We ran LAK + Boltzmann transport with a constant relaxation time on orthorhombic In2Mg5 (Ibam, orthorhombic) (r2SCAN structure, axes c < a < b) (remark: the same calculation in r2SCAN missed its lab check on Hall coefficients for a constant mean free path) and found that its ordinary weak-field Hall coefficient at 295 K (negative if electron-like) (field along a) is -0.922 ×10⁻¹⁰ m³/C, its ordinary weak-field Hall coefficient at 295 K (negative if electron-like) (field along b) is -1.55 ×10⁻¹⁰ m³/C, its ordinary weak-field Hall coefficient at 295 K (negative if electron-like) (field along c) is 0.249 ×10⁻¹⁰ m³/C and its ordinary weak-field Hall coefficient at 295 K (negative if electron-like) (averaged over directions) is -0.740 ×10⁻¹⁰ m³/C. We ran scalar-relativistic r²SCAN on a two-atom system of uncharged Te and Cs in free space (lowest electronic state found, classical scattering by the repulsive part of the potential, by centre-of-mass energy) (remark: not checked against measurements) and found that its momentum-transfer cross section (at 100 eV) is 6.50 Å², its momentum-transfer cross section (at 300 eV) is 3.99 Å², its momentum-transfer cross section (at 1000 eV) is 2.18 Å² and its momentum-transfer cross section (at 3000 eV) is 1.15 Å². When H interstitial in a Mo(110)/monoclinic HfO2(010)/Mo(110) stack (10.2 Å from the electrode's outer plane at interface 1, in the monoclinic HfO2, 9.4×10¹³ per cm²) is calculated with LAK (remark: one site in one model; only one void was searched; not checked against measurements), the formation energy at the electrode's Fermi level (against H2 molecules) is 1.34 eV. When a Ga atom (bonded to 4 O at 1.81 to 1.89 Å) in low-density a-InGaZnO4 (ρ = 4.75 g/cm³) (defect-free, quenched sample 6) is calculated with r²SCAN with semicore states (remark: such values missed their lab check; a learned potential made the glass), the quadrupole coupling C_Q of ⁷¹Ga is -19.7 MHz. We ran PBEsol + Landauer transport on Co substituting for Si at the asymmetric 61.9° grain boundary (1 -5 5)/(-7 -1 1) (Σ17) in fluorite CoSi2 (lowest arrangement found, 1.98 antisite atoms per nm²) (remark: the same calculation in r2SCAN missed its lab check on pure metals' clean boundaries; may depend on the cell's size; without spin, though a magnetic state lies lower; may not be converged) and found that its specific resistance is 2.85 fΩ m², its mean electron reflection probability (incident from the (1 -5 5) grain) is 69.7 %, its mean electron reflection probability (incident from the (-7 -1 1) grain) is 69.5 % and its Landauer conductance per area is 0.2443 ×10¹⁵ S/m². When the gas-phase reaction MoO2(OMe)2 → MoO2(OMe) + OMe is calculated with a collision-limit estimate on ωB97M-V//PBE0-D3(BJ) (remark: not checked against measurements), the log10 of an upper bound on the high-pressure rate constant in s⁻¹ (200 °C) is -23.7, the log10 of an upper bound on the high-pressure rate constant in s⁻¹ (300 °C) is -16.2 and the log10 of an upper bound on the high-pressure rate constant in s⁻¹ (400 °C) is -10.9. When WOCl4 on an otherwise clean Ru(0001) surface (coverage 0.99 per nm², reacted: split into WOCl3 (on Ru) and Cl (on Ru), 1 W-Cl bond opened) is calculated with r²SCAN+rVV10 (remark: this method missed its lab check), the reactive adsorption energy from the gas (negative if exothermic) is -5.12 eV. We ran HSE06+D3(BJ)//r²SCAN+rVV10 on a single Sn adatom on hydroxylated α-Al2O3(0001), with 15.3 bridging OH per nm² (unreacted with the surface) (remark: the same calculation in r2SCAN+rVV10 missed its lab check) and found that its binding energy against the free atom (positive if bound) is 1.43 eV. When a H interstitial complexed with substitutional B (H_i–B_Si) in Si (in its lowest form at each charge) is calculated with DFT-HSE06, the change in formation energy at a hydrostatic volume change of -1.5% (charge 0) is -66 meV, the change in formation energy at a hydrostatic volume change of +1.5% (charge 0) is 62 meV, the change in formation energy at -2% biaxial strain in the (001) plane in the most favourable orientation (charge 0) is -114 meV, the change in formation energy at +2% biaxial strain in the (001) plane in the most favourable orientation (charge 0) is 102 meV, the change in formation energy at -1% strain under uniaxial stress along [110] in the most favourable orientation (charge 0) is -46 meV and the change in formation energy at +1% strain under uniaxial stress along [110] in the most favourable orientation (charge 0) is 3 meV. When rock-salt YBi (Fm-3m) (r2SCAN structure) is calculated with LAK (remark: without dispersion, so weakly bound layers or chains may lie too far apart), the product ρλ of resistivity and mean free path (constant mean free path) is 67.5 ×10⁻¹⁶ Ω m². We ran r²SCAN on r²SCAN+rVV10 geometries on one Ar atom in amorphous carbon-doped silicon oxide (SiCOH) with a methyl/Si molar ratio of unity (represented by Si22C22O33H66) (at one cell's lowest site, centred 2.22 Å from the nearest atom of the undisturbed glass, closest contact Ar to H 2.74 Å) (remark: not checked against measurements; the glass is a bond-switching model) and found that its solution energy (from the free gas, negative if bound) is 0.03 eV. When a Co interstitial (Co_i) in baddeleyite (ZrO2) is calculated with DD-RSH-CAM (remark: a lower state may be missing; less sure for a partly filled d or f shell; a charge may not be stable; this method missed its lab check), the transition level above valence band (+1/0) is 5.53 eV, the transition level below conduction band (+1/0) is 0.76 eV, the transition level above valence band (0/-1) is 5.59 eV and the transition level below conduction band (0/-1) is 0.69 eV. When the surface step ScBr3* + H* → ScBr2* + HBr* on the Al/Sc-terminated (111) face of Al3Sc is calculated with r²SCAN+rVV10//rev-vdW-DF2 (remark: the same calculation in rev-vdW-DF2 missed its lab check; no saddle, and the path may rise further; the top lies below the separated reactants or products), the energy of the proposed path's top above the separately adsorbed reactants is 2.59 eV. When gaseous Ti(OMe)4⁺ (doublet, cation of: tetramethoxotitanium) is calculated with ωB97X-D3(BJ), the shortest Ti-O distance (center to ligand) is 1.740 Å, the longest Ti-O distance (center to ligand) is 2.070 Å, the smallest O-Ti-O angle is 102 degrees and the largest O-Ti-O angle is 115 degrees. When a random distribution of interstitial oxygen in hexagonal Ti (P63/mmc, hexagonal) (12.0 per 100 lattice sites) is calculated with r²SCAN on PBEsol geometries, the density of states at the Fermi level is 0.70 states/(eV atom). We ran optB88-vdW//rev-vdW-DF2 on MoO(NH2)Cl4* → MoO(HCl)(NH)Cl3* on the Mo/N-terminated β-Mo2N(001) surface (remark: this method puts whole depositions too far uphill) and found that its reaction energy (each species adsorbed separately) is 1.05 eV. When gaseous BH2 (name: boron dihydride) is calculated with r²SCAN-D4//ωB97X-D3(BJ), the adiabatic ionization energy is 8.55 eV. When a Si dangling bond (backed by three Si) near the interface of Al2O3 on Si(001) (0.6 Å into the Si from interface 2, the lower (001) face of Si against Al2O3) is calculated with DFT-HSE06 (remark: one site in one model; this method failed its lab check), the transition level above valence band of Si (+1/0) is 0.02 eV, the transition level below conduction band of Si (+1/0) is 1.10 eV, the transition level above valence band of amorphous Al2O3 (+1/0) is 3.45 eV, the transition level below conduction band of amorphous Al2O3 (+1/0) is 1.99 eV, the transition level above valence band of Si (0/-1) is 0.76 eV and the transition level below conduction band of Si (0/-1) is 0.37 eV. When an O atom (in CO2; bonded to C; accepting an H bond from O) of reacted CO2 (inserted into a surface Ge-Si bond) on Si0.5Ge0.5(100) surface with OH bound to the Si atom and H to the Ge atom of each dimer, on alternating sides of the row (coverage 0.82 per nm²) is calculated with r²SCAN on r²SCAN+rVV10 geometries (remark: one random arrangement of the alloy; other products may be lower; less sure, as electrons probably drifted into a level that the hole pulls down), the Bader charge of O (with the core hole, counting its charge) is -0.71 e and the adsorbate's gain of Bader electrons with the core hole (which overstates the charge transfer) is 0.52. We ran BEEF-vdW on rev-vdW-DF2 geometries on an ordered monolayer of the amine C18H39N (R-NH2 → RNH2*, R = octadecyl) on bare (101) surface of anatase TiO2 (5.17 molecules per nm², 2 per cell) (remark: this kind of calculation missed its lab check; such changes were mostly too negative) and found that its change in work function on coating (the step in the vacuum level, with no band bending) is -2.87 eV. We ran ωB97M-V//ωB97X-D3(BJ) on the gas-phase dissociative ionization e⁻ + GeCl2(OEt) → GeCl(OEt) + Cl⁺ + 2 e⁻ (remark: not checked against measurements) and found that its thermochemical threshold energy at 0 K is 14.78 eV. When monolayer NbOBr2 in the NbOI2 structure (at -2% biaxial strain, relaxed from a polar start) is calculated with HSE06 on r²SCAN+rVV10 geometries (remark: not checked against measurements; it has no polar well), the valence band maximum relative to the vacuum above (at 0.58 of the way from X to S) is -6.508 eV and the conduction band minimum relative to the vacuum above (at Y) is -4.677 eV. When gaseous CF3CH2CHF is calculated with ωB97M-V//ωB97X-D3(BJ) (remark: not checked against measurements), the adiabatic ionization energy is 8.39 eV. We ran r²SCAN+rVV10 on a top Li atom (originally bonded to 5 F) carrying 1 NMe3 on LiF(100) (1.18 nm² cell) and found that its Bader charge of the Li atom is 0.91 e, its total Bader charge of the ligands is 0.00 e, its outward displacement of the Li atom is 0.26 Å, its length of the Li atom's shortest bond to the surface is 2.02 Å and its number of the Li atom's remaining bonds to the surface is 5.